Simulation summary

We ran HSE on near-interfacial V_In in an amorphous HfO$_{2}$/In$_{2}$O$_{3}$ bilayer, both layers amorphous (d$_{int}$ = 3.0 Å (in a-In$_{2}$O$_{3}$, from interface #1)) (remark: one site in one model; a metastable level; the glass itself may hold the carrier; includes a wider rearrangement of the stack; a broken-symmetry spin state; this method missed its lab check) and found that its ε(+2/+1) − E$_{VBM}$, a-In$_{2}$O$_{3}$ is 0.83 eV.